crystal & symmetry & system & functional & result & experimental value \\
\hline
InGeTe & R-3m & - & r2SCAN meta-GGA & bulk modulus 21 GPa & - \\
B$_8$CuP$_8$Si$_{15}$ & C2, No. 5 & - & r2SCAN meta-GGA & net moment 0.00 μB/atom & - \\
As$_2$Ge$_3$Se$_6$ & R-3m, No. 166 & - & HSE06 hybrid DFT & calculated least direct gap 0.57 eV; calculated band gap with spin-orbit coupling 0.52 eV & - \\
Y8As4S3 & C2/m & (20-1) surface & r2SCAN+rVV10 & surface energy 0.90 J/m2 & - \\
AgAu$_2$Pd$_8$(51-1) surface & C2/m, No. 12 & - & r2SCAN meta-GGA & surface energy 1.36 J/m2 & - \\
Mg$_3$Pd$_2$Sc$_3$ & P4/mmm, No. 123 & - & r2SCAN meta-GGA & bulk modulus 65 GPa & - \\
AlSb & F-43m & - & DFT-LDA & bulk modulus 57 GPa & bulk modulus 59.2 GPa \\
S$_3$V & P2$_1$/m, No. 11 & - & r2SCAN+D4 & shear modulus 24 GPa; Young's modulus 59 GPa & - \\